Computed values

## Mo1 Si1 Zr1 [Pnma, orthorhombic], geometry optimized at the r²SCAN level, axis convention b < a < c
PBEsol results
average Fermi velocity: 3.63 ×10⁵ m/s

## Si(110) surface with its remaining dangling bonds terminated by H, reaction I* + H* → HI(g) (recombinative desorption) at two bonded surface atoms (Si-I and Si-H), surface supercell of 1.25 nm²
HSE06-D3(BJ)//r2SCAN+rVV10 results
remark: not checked against measurements; other bonds change too
overall reaction energy, products separated: 3.29 eV
ΔE$_{rxn}$ (adsorbed products, before desorption): 2.74 eV
E$_{des}$ (product): 0.55 eV

## amorphous InGaZnO4 of low density (5.24 g/cm³), O atom (bonded to 2 In and 1 Ga; 3.02 Å from the defect) at an O vacancy holding two H (charge +2; as one H on metal and a hydroxyl; the missing O was bonded to 2 In and 2 Zn; nearest metals Zn at 1.9 Å, Zn at 2.0 Å, In at 2.3 Å, In at 2.7 Å and Ga at 3.5 Å)
r2SCAN results
remark: not checked against measurements; a learned potential made the glass; without the cell's charged background, about 0.2 eV higher per unit of positive charge; with the core hole its sign may differ
initial-state contribution to the O 1s binding energy shift from the average over O atoms in the defect-free film: 0.44 eV
O 1s binding energy shift without final-state effects, relative to the same atom in the absence of the defect: 0.17 eV

## amorphous mixed oxide of indium, gallium and zinc in the atomic proportions 5:1:3, O atom (bonded to 2 In, 1 Ga and 1 Zn; 3.39 Å from the defect) at interstitial H (charge -1; as a hydroxyl; nearest metals Zn at 2.4 Å, In at 2.6 Å, In at 2.7 Å, In at 2.7 Å and In at 2.8 Å)
r2SCAN results
remark: such values missed their lab check; a learned potential made the glass; it may ionize in a larger cell; metals trap two of the electrons, and in HSE06 such forms are almost never as stable as charge +1
¹⁷O quadrupolar coupling constant C_Q: 0.63 MHz
electric-field-gradient (EFG) asymmetry η: 0.27

## non-crystalline In-Ga oxide of metal composition In:Ga = 3:1, In atom (bonded to 6 O; 3.86 Å from the defect) at interstitial H (charge +1; as a hydroxyl; nearest metals In at 2.5 Å, In at 2.7 Å, In at 2.7 Å, In at 2.9 Å and In at 3.0 Å)
r2SCAN results
remark: not checked against measurements; a learned potential made the glass; includes a lasting rearrangement of the glass; without the cell's charged background, about 0.2 eV higher per unit of positive charge; with the core hole its sign may differ
initial-state contribution to the In 1s binding energy shift from the average over In atoms in the defect-free film: 0.17 eV
In 1s binding energy shift without final-state effects, relative to the same atom in the absence of the defect: -0.01 eV

## N-vacancy defect near the interface of pseudomorphically strained Al$_{0.25}$Ga$_{0.75}$N on GaN(0001), depth 3.6 Å in GaN, interface 2 = N-polar (000$\bar{1}$) GaN meeting Al$_{0.25}$Ga$_{0.75}$N, 4 Ga nearest neighbours
HSE06 results
remark: one site in one model; this method missed its lab check
defect transition level above the valence band of GaN for charge +1 → 0, without lattice relaxation after the transition: 3.69 eV
energy gained by relaxing the defect in charge state 0 from the geometry of charge state +1: 0.61 eV
defect transition level above the valence band of GaN for charge 0 → +1, without lattice relaxation after the transition: 2.25 eV
energy gained by relaxing the defect in charge state +1 from the geometry of charge state 0: 0.82 eV
total mass-weighted displacement, +1/0: 3.2 amu^½ Å

## reaction Ir(acac)3* + O* → Ir(acac)2* + CH3C(O)2CHC(CH3)O* on Ir(111), acac: acetylacetonate
harmonic transition-state theory on rev-vdW-DF2 results
remark: this method missed its lab check on barriers; the path may rise further; the barrier may be far too high, as the path may not begin at the reactant's lowest pose; only an estimate, as no saddle converged
lg(k$_f$/s⁻¹) at 200 °C, site-normalised, unit coverages: -7.8
lg(k$_f$/s⁻¹) at 300 °C, site-normalised, unit coverages: -4.1
lg(k$_f$/s⁻¹) at 400 °C, site-normalised, unit coverages: -1.6
log10 of the reverse rate coefficient in s⁻¹ per surface site at 300 °C, for unit coverages of the reacting species: -11.2

## OH⁻ formation from gaseous RuF2(OH) by electron-induced ion-pair dissociation, leaving RuF2⁺
ωB97M-V//ωB97X-D3(BJ) results
remark: not checked against measurements
0 K thermochemical limit for the reaction: 11.00 eV

## M-phase (P21/c) HfO$_2$ (001) film with 4 layers of metal ions and vacuum on both sides, H$_2$O adsorbed on both faces, 2 per 26 Å² on each
HSE06 on r2SCAN+rVV10 geometries results
remark: this method missed its lab check; sensitive to the arrangement of H; the k-mesh can miss a band edge
bulk-referenced ionization potential (average of the two surfaces): 6.99 eV

## surface reaction CH(ads) + O(ads) → OH(ads) + C(ads) on Mo(321)
RPBE//rev-vdW-DF2 results
activation barrier with respect to the separately adsorbed reactants: 1.21 eV

## planar-constrained layered hexagonal phase of Al$_{0.75}$Sc$_{0.25}$N with 8.33% of the cations replaced by Hf and 8.33% of the anions by C, no applied stress, one SQS realization with cell contents Al$_{32}$Sc$_{12}$Hf$_4$C$_4$N$_{44}$
r2SCAN results
remark: not checked against measurements
a-axis lattice constant: 3.441 Å
lattice parameter c: 4.351 Å

## electron-impact cracking of Ta(SiH$_3$)Cl$_4$ gas to TaCl$_4$⁺ + SiH$_3$ + 2e⁻
r2SCAN-D4//ωB97X-D3(BJ) results
remark: not checked against measurements
0 K thermochemical limit for the reaction: 8.85 eV

## aluminium nitride, $\mathrm{Ru_{Al}}$, charge state +1, free-carrier scattering neglected, directionally averaged
PBEsol (partly with r2SCAN force constants) + T-matrix and Boltzmann transport results
remark: the same calculation in r2SCAN missed its lab check on dopants that give free carriers; the defect's scattering is probably a little low; from a small supercell, whose images affect the defect strongly
defect concentration for a 10% reduction in lattice thermal conductivity at room temperature: 2.7e+18 cm⁻³
defect concentration for a 50% reduction in lattice thermal conductivity at room temperature: 4.9e+19 cm⁻³

## non-crystalline Ga-Zn oxide of metal composition Ga:Zn = 1:1, O atom (bonded to 3 Ga; 2.60 Å from the defect) at interstitial H (charge -1; as H on metal; nearest metals Zn at 1.7 Å, Zn at 1.8 Å, Ga at 2.5 Å, Zn at 3.1 Å and Ga at 3.3 Å)
r2SCAN results
remark: such values missed their lab check; a learned potential made the glass; usually not the lowest form at this charge
¹⁷O quadrupolar coupling constant C_Q: 6.12 MHz
electric-field-gradient (EFG) asymmetry η: 0.33

## H-terminated Si(001)-(2×1), reaction Si2H6(g) + H* → Si2H5* + H2(g) (exchange with a surface group; the molecule's Si atom gives one of its own H atoms to the leaving group, and takes the surface's) at a surface Ge atom next to Ge, surface supercell of 2.36 nm²
r2SCAN+rVV10 results
remark: not checked against measurements
E$_a$ from the adsorbed state: 2.18 eV
TS energy vs. separated reactants: 1.84 eV
ΔE‡_rev (adsorbed products): 2.32 eV
maximum uphill energy along the full pathway through desorption, from any state to any later one: 2.18 eV

## clean ruthenium (0001) surface, pentakis(dimethylamido)tantalum adsorbed on a full inhibitor layer of (dimethylamino)trimethylsilane (bound by SiMe3(NMe2) → SiC5H14N* + ½ H2; 1.9 per nm²), less one molecule per cell,, supercell area of 1.57 nm²
r2SCAN+rVV10 results
closest approach of the molecule's H to any surface Ru atom: 2.44 Å
Ta height of the precursor above the pristine layer's top heavy atom: 0.4 Å
net molecular charge in the adsorbed state (Bader partitioning): -0.06 e